First-principles data

| compound | symmetry | functional | bulk modulus B [GPa] |
|---|---|---|---|
| Ti3V2CN4 | R-3m, rhombohedral | GFN1-xTB (tight binding) | 232 |
| Nb3Si4C5Ge2 | Cm, monoclinic | MACE-MPA-0 (machine-learned potential) | 126 |